{"formula": "Sr3Zn3In2", "sg": "Cmcm", "xc": "DFT (r2SCAN)", "elastic constant (C11) [GPa]": 62.3, "elastic constant (C12) [GPa]": 35.8, "elastic constant (C13) [GPa]": 22.9, "elastic constant (C22) [GPa]": 52.9, "elastic constant (C23) [GPa]": 21.4, "elastic constant (C33) [GPa]": 56.7}
{"formula": "CsSrZnCl5", "sg": "C2/c", "xc": "r²SCAN+rVV10", "mean electron effective mass [electron masses]": 0.48}
{"formula": "CsTlGeF6", "sg": "P312", "xc": "DFT (r2SCAN)", "distance to the next valence band [eV]": 1.27}
{"formula": "ZrCo4In", "sg": "F-43m", "xc": "DFT (r2SCAN)", "net magnetic moment [μB per atom]": 1.1}
{"formula": "NbV2", "sg": "P63/mmc", "xc": "DFT (r2SCAN)", "states at the Fermi level [per eV per atom]": 0.84}
{"formula": "Ra2Ca2Bi2S", "sg": "I4/mmm", "xc": "r²SCAN+rVV10", "energy above hull [meV/atom]": 0.0, "cohesive energy [eV/atom]": 3.79, "density [g/cm³]": 6.22, "formation energy with spin-orbit coupling [eV/atom]": -1.494}
{"formula": "Na3PaGe2S6", "sg": "C2/m", "xc": "DFT (r2SCAN)", "electrons per atom (filled shells, S 3p)": 4.7, "band centre from the valence band top (filled shells, S 3p) [eV]": -2.41}
{"formula": "Rb3Ce3ThSe8", "sg": "R-3m", "xc": "r²SCAN+rVV10", "field gradient Vzz (Rb) [×10²¹ V/m²]": -3.91, "field gradient's asymmetry (Rb)": 0.37, "quadrupole coupling size (Rb) [MHz]": 12.6, "highest NQR line (Rb) [MHz]": 6.45, "field gradient Vzz (Th) [×10²¹ V/m²]": 12.6, "field gradient's asymmetry (Th)": 0.00}
{"formula": "LiMgPtSb", "sg": "F-43m", "xc": "DFT (r2SCAN)", "permittivity at 633 nm (ε1)": 12, "permittivity at 633 nm (ε2)": 15}
{"formula": "Cs2TcBr5Cl", "sg": "I4mm", "xc": "r²SCAN+rVV10", "mean spins with what they induce (Tc) [μB]": 3}
{"formula": "Zr2V2FeCo", "sg": "Amm2", "xc": "DFT (r2SCAN)", "field gradient Vzz (Fe) [×10²¹ V/m²]": -1.08, "field gradient's asymmetry (Fe)": 0.65, "field gradient Vzz (Co) [×10²¹ V/m²]": -1.99, "field gradient's asymmetry (Co)": 0.70, "quadrupole coupling size (Co) [MHz]": 20.3, "highest NQR line (Co) [MHz]": 4.11}
{"formula": "VF3", "sg": "C2/c", "xc": "r²SCAN+U", "density [g/cm³]": 3.57, "measured": "VF3 (R-3c): density = 3.36 g/cm³ (293 K, pyknometry)"}
{"formula": "CsGdZnTeSe2", "sg": "Cmcm", "xc": "r²SCAN+rVV10", "mean Bader basin volume (Cs) [Å³]": 39.7, "mean Bader basin volume (Gd) [Å³]": 17.7, "mean Bader basin volume (Zn) [Å³]": 15.1, "mean Bader basin volume (Te) [Å³]": 43.7, "mean Bader basin volume (Se) [Å³]": 39.8}
{"formula": "Ca2SnSe4", "sg": "Pnma", "xc": "r²SCAN+rVV10 shifted to the HSE06 gap", "theoretical onset above band gap [eV]": 0.05, "onset of direct absorption at 10 per μm [eV]": 3.22, "direct absorption at 589 nm [per μm]": 0.00, "efficiency of an ideal solar cell 0.5 μm thick by direct absorption [%]": 8.5}
{"formula": "TaNb2VSe8", "sg": "R3m", "xc": "r²SCAN+rVV10", "elastic constant (C11) [GPa]": 151, "elastic constant (C12) [GPa]": 49.4, "elastic constant (C13) [GPa]": 10.9, "elastic constant (C33) [GPa]": 46.2, "elastic constant (C44) [GPa]": 12.7, "elastic constant (C14) [GPa]": 3.0}
{"formula": "Nb6PtCu", "sg": "Pm-3", "xc": "DFT (r2SCAN)", "permittivity at 633 nm (ε1)": -7.5, "permittivity at 633 nm (ε2)": 30}